Computed values

1. FeSbO4 [I-4m2]: r2SCAN+U bulk modulus 165 GPa
2. orthorhombic SrAg$_7$Al$_5$ [Imm2, #44]: DFT-r2SCAN bulk modulus 88 GPa
3. BaCo2Ga5 [Immm]: DFT-r2SCAN bulk modulus 60 GPa
4. tetragonal PtCu$_2$Zn [I-4m2, #119]: DFT-r2SCAN bulk modulus 178 GPa
5. tetragonal BaPd$_2$F$_6$ [I4/mmm, #139]: DFT-r2SCAN bulk modulus 76 GPa
6. monoclinic Zr$_4$AuZn$_5$ [C2/m, #12]: DFT-r2SCAN bulk modulus 117 GPa
7. tetragonal Ca$_2$RhH$_5$ [I4mm, #107]: DFT-r2SCAN bulk modulus 53 GPa
8. AgAsF6 [R-3]: DFT-r2SCAN bulk modulus 16 GPa
9. monoclinic Y$_4$AsTe$_2$S [P2/m, #10]: r2SCAN+rVV10 bulk modulus 78 GPa
10. LiAl2(OH)6Cl [P63/mcm]: r2SCAN+rVV10 bulk modulus 52 GPa
11. monoclinic MgSn$_2$F$_6$ [P2$_1$/c, #14]: DFT-r2SCAN bulk modulus 10 GPa
12. trigonal La$_3$Ag$_2$In [P-3m1, #164]: DFT-r2SCAN bulk modulus 51 GPa
13. tetragonal Y$_2$ScAl$_2$ [P4/mbm, #127]: DFT-r2SCAN bulk modulus 66 GPa
14. rhombohedral Sc$_3$Mg$_3$Zn$_2$ [R3m, #160]: DFT-r2SCAN bulk modulus 59 GPa
15. monoclinic Y$_3$AgSn$_3$ [C2/m, #12]: DFT-r2SCAN bulk modulus 72 GPa
16. tetragonal Ni$_3$InAl$_2$ [P4/mmm, #123]: DFT-r2SCAN bulk modulus 159 GPa
17. monoclinic GeAs: r2SCAN+rVV10 bulk modulus 34 GPa
18. monoclinic ordered Rb$_{0.5}$K$_{0.5}$SbS$_2$ [C2, #5]: r2SCAN+rVV10 bulk modulus 19 GPa
19. tetragonal HfSnBi [P4/nmm, #129]: r2SCAN+rVV10 bulk modulus 92 GPa
20. orthorhombic SrY$_2$GeN$_4$ [Cmcm, #63]: DFT-r2SCAN bulk modulus 136 GPa
21. orthorhombic SrPdAl$_2$ [Cmcm, #63]: DFT-r2SCAN bulk modulus 57 GPa
22. monoclinic LiSrSbS$_3$ [P2$_1$/c, #14]: DFT-r2SCAN bulk modulus 31 GPa
23. monoclinic LaPt$_2$Sn$_2$ [P2$_1$/m, #11]: DFT-r2SCAN bulk modulus 116 GPa
24. tetragonal ordered Cd$_{0.5}$Zn$_{0.5}$SnSb$_2$ [I-4, #82]: r2SCAN+rVV10 bulk modulus 47 GPa